First-principles data

## ZrTaRu [#63]
r2SCAN meta-GGA results
states at Fermi level with spin-orbit coupling: 0.40 per eV per atom
cohesive energy with spin-orbit coupling: 6.86 eV/atom

## Ir2SnSb [#26]
r2SCAN meta-GGA results
states at Fermi level with spin-orbit coupling: 0.22 per eV per atom

## Mn3Pd2Au [P4/mmm]
r2SCAN meta-GGA results
states at Fermi level with spin-orbit coupling: 0.25 per eV per atom

## CaIn2Sb [#119]
r²SCAN+rVV10 results
states at Fermi level with spin-orbit coupling: 0.37 per eV per atom

## La3Ir2Ga3 [#63]
r2SCAN meta-GGA results
states at Fermi level with spin-orbit coupling: 0.72 per eV per atom

## HfTi2As2 [#127]
r2SCAN meta-GGA results
states at Fermi level with spin-orbit coupling: 0.44 per eV per atom

## ScRuSn [#63]
r2SCAN meta-GGA results
states at Fermi level with spin-orbit coupling: 0.52 per eV per atom

## Pd3BiTe [#10]
r2SCAN meta-GGA results
states at Fermi level with spin-orbit coupling: 0.61 per eV per atom

## Ta6NbFe5 [#71]
r2SCAN meta-GGA results
states at Fermi level with spin-orbit coupling: 0.77 per eV per atom
cohesive energy with spin-orbit coupling: 6.21 eV/atom

## Sr2Pt3Ge [#166]
r2SCAN meta-GGA results
states at Fermi level with spin-orbit coupling: 0.56 per eV per atom

## FeHf5Te3 [#62]
r2SCAN meta-GGA results
states at Fermi level with spin-orbit coupling: 0.52 per eV per atom

## Ag3PbBr2F6 [#12]
r2SCAN meta-GGA results
states at Fermi level with spin-orbit coupling: 0.39 per eV per atom

## Sr4Pt2Al3 [#12]
r2SCAN meta-GGA results
states at Fermi level with spin-orbit coupling: 0.41 per eV per atom

## Ni2Rh2IrPt2 [#12]
r2SCAN meta-GGA results
states at Fermi level with spin-orbit coupling: 1.17 per eV per atom
cohesive energy with spin-orbit coupling: 5.20 eV/atom

## LaAu4Ge2 [Cmmm]
r2SCAN meta-GGA results
states at Fermi level with spin-orbit coupling: 0.30 per eV per atom

## Ba2Rh4BiSb3 [#115]
r2SCAN meta-GGA results
states at Fermi level with spin-orbit coupling: 0.68 per eV per atom